Calculated properties

[r²SCAN] amorphous Ga2O3, Ga atom (bonded to 4 O at 1.83 to 1.88 Å), defect-free, quenched sample 8 (remark: such values missed their lab check; a learned potential made the glass): quadrupole coupling C_Q of ⁷¹Ga = -13.2 MHz, field-gradient asymmetry η = 0.67
[HSE06 on r2SCAN geometries] amorphous In-Ga-O with In:Ga = 1:2, Ga atom (bonded to 5 O; 3.97 Å from the defect) at interstitial H (charge -1; as H on metal; nearest metals Ga at 1.6 Å, In at 1.9 Å, Ga at 2.9 Å, Ga at 3.3 Å and In at 3.6 Å) (remark: such values missed their lab check; a learned potential made the glass; usually not the lowest form at this charge): quadrupole coupling C_Q of ⁷¹Ga = 13.2 MHz
[HSE06 on r2SCAN geometries] amorphous In-Ga-Zn oxide (In:Ga:Zn = 1:4:1), Ga atom (bonded to 4 O; 3.80 Å from the defect) at an O vacancy (charge +2; the missing O was bonded to 2 Ga and 1 Zn; nearest metals Ga at 1.6 Å, Ga at 2.4 Å, Zn at 2.7 Å, Ga at 3.0 Å and Ga at 3.5 Å) (remark: such values missed their lab check; a learned potential made the glass; includes a lasting rearrangement of the glass; the sign means little, as η is near 1): quadrupole coupling C_Q of ⁷¹Ga = -18.2 MHz
[r²SCAN] amorphous mixed oxide of indium, gallium and zinc in the atomic proportions 10:1:1, Ga atom (bonded to 5 O at 1.89 to 2.00 Å), defect-free, quenched sample 6 (remark: such values missed their lab check; a learned potential made the glass): quadrupole coupling C_Q of ⁷¹Ga = 23.5 MHz, field-gradient asymmetry η = 0.21
[LAK on r2SCAN geometries] amorphous In-Ga-O with In:Ga = 1:5, Ga atom (bonded to 5 O; 3.89 Å from the defect) at interstitial H (charge -1; as H on metal; nearest metals In at 1.8 Å, In at 2.0 Å, Ga at 2.8 Å, Ga at 2.8 Å and In at 3.2 Å) (remark: such values missed their lab check; a learned potential made the glass; usually not the lowest form at this charge; includes a lasting rearrangement of the glass): quadrupole coupling C_Q of ⁷¹Ga = 24.5 MHz
[r²SCAN] amorphous Ga-Zn-O with Ga:Zn = 1:1, Ga atom (bonded to 4 O at 1.80 to 1.90 Å) (the higher in coupling of 2 such), defect-free, quenched sample 4 (remark: such values missed their lab check; a learned potential made the glass; the sign means little, as η is near 1): quadrupole coupling C_Q of ⁷¹Ga = 13.4 MHz, field-gradient asymmetry η = 0.98
[HSE06 on r2SCAN geometries] amorphous Ga-Zn-O with Ga:Zn = 2:1, Ga atom (bonded to 4 O; 3.86 Å from the defect) at interstitial H (charge -1; as a hydroxyl; nearest metals Zn at 2.3 Å, Ga at 2.4 Å, Ga at 2.5 Å, Zn at 2.6 Å and Ga at 3.3 Å) (remark: such values missed their lab check; a learned potential made the glass; it may ionize in a larger cell; metals trap two of the electrons): quadrupole coupling C_Q of ⁷¹Ga = 27.9 MHz
[HSE06 on r2SCAN geometries] amorphous mixed oxide of indium, gallium and zinc in the atomic proportions 1:2:1, Ga atom (bonded to 4 O at 1.84 to 1.91 Å), defect-free, quenched sample 5 (remark: such values missed their lab check; a learned potential made the glass): quadrupole coupling C_Q of ⁷¹Ga = 24.8 MHz
[r²SCAN] amorphous Ga-Zn-O with Ga:Zn = 5:1, Ga atom (bonded to 5 O at 1.83 to 1.98 Å), defect-free, quenched sample 4 (remark: such values missed their lab check; a learned potential made the glass): quadrupole coupling C_Q of ⁷¹Ga = -6.8 MHz, field-gradient asymmetry η = 0.40
[r²SCAN] amorphous In-Ga-Zn oxide (In:Ga:Zn = 2:3:1), Ga atom (bonded to 4 O; 3.79 Å from the defect) at interstitial H (charge -1; as H on metal; nearest metals Ga at 1.6 Å, In at 2.0 Å, Zn at 3.0 Å, Ga at 3.1 Å and In at 3.5 Å) (remark: such values missed their lab check; a learned potential made the glass; usually not the lowest form at this charge; includes a lasting rearrangement of the glass): quadrupole coupling C_Q of ⁷¹Ga = -14.0 MHz, field-gradient asymmetry η = 0.68
[HSE06 on r2SCAN geometries] amorphous mixed oxide of indium, gallium and zinc in the atomic proportions 3:1:1, Ga atom (bonded to 4 O; 3.12 Å from the defect) at interstitial H (charge +1; as a hydroxyl; nearest metals Zn at 2.3 Å, In at 2.6 Å, In at 2.6 Å, In at 2.6 Å and In at 3.0 Å) (remark: such values missed their lab check; a learned potential made the glass; the structure isn't a minimum in HSE06; includes a lasting rearrangement of the glass): quadrupole coupling C_Q of ⁷¹Ga = -14.5 MHz
[r²SCAN] amorphous mixed oxide of indium, gallium and zinc in the atomic proportions 5:1:3, Ga atom (bonded to 4 O; 3.08 Å from the defect) at an O vacancy holding one H (charge -1; as H on metal; the missing O was bonded to 4 In; nearest metals In at 1.8 Å, In at 1.9 Å, In at 2.1 Å, In at 2.8 Å and Ga at 3.7 Å) (remark: such values missed their lab check; a learned potential made the glass; it may ionize in a larger cell; metals trap two of the electrons, and in HSE06 such forms are almost never as stable as charge +1): quadrupole coupling C_Q of ⁷¹Ga = -16.5 MHz, field-gradient asymmetry η = 0.72
[HSE06 on r2SCAN geometries] amorphous In-Ga-O with In:Ga = 3:1, Ga atom (bonded to 4 O; 3.54 Å from the defect) at an O vacancy (charge +2; the missing O was bonded to 2 In and 1 Ga; nearest metals Ga at 2.3 Å, In at 2.5 Å, In at 2.5 Å, Ga at 2.6 Å and In at 2.9 Å) (remark: such values missed their lab check; a learned potential made the glass): quadrupole coupling C_Q of ⁷¹Ga = 12.5 MHz
[LAK on r2SCAN geometries] a-InGaZnO₄, Ga atom (bonded to 4 O; 3.54 Å from the defect) at interstitial H (charge +1; as a hydroxyl; nearest metals Ga at 2.3 Å, In at 2.5 Å, Zn at 2.5 Å, In at 2.8 Å and In at 3.4 Å) (remark: such values missed their lab check; a learned potential made the glass; includes a lasting rearrangement of the glass): quadrupole coupling C_Q of ⁷¹Ga = -13.7 MHz
[HSE06 on r2SCAN geometries] amorphous mixed oxide of indium, gallium and zinc in the atomic proportions 1:3:2, Ga atom (bonded to 3 O and 1 H; to 4 O without the defect; 1.45 Å from the defect) at an O vacancy holding one H (charge -1; as H on metal; the missing O was bonded to 2 Ga and 1 Zn; nearest metals Ga at 1.5 Å, Ga at 1.6 Å, Zn at 2.0 Å, Ga at 3.5 Å and Zn at 3.5 Å) (remark: such values missed their lab check; a learned potential made the glass; metals trap two of the electrons, and in HSE06 such forms are almost never as stable as charge +1): quadrupole coupling C_Q of ⁷¹Ga = -16.3 MHz
[HSE06 on r2SCAN geometries] amorphous Ga-Zn oxide (Ga:Zn = 1:2), Ga atom (bonded to 4 O; 2.46 Å from the defect) at interstitial H (charge -1; as a hydroxyl; nearest metals Ga at 2.5 Å, Zn at 2.6 Å, Zn at 2.7 Å, Zn at 2.8 Å and Ga at 2.8 Å) (remark: such values missed their lab check; a learned potential made the glass; metals trap two of the electrons, and in HSE06 such forms are almost never as stable as charge +1): quadrupole coupling C_Q of ⁷¹Ga = 20.3 MHz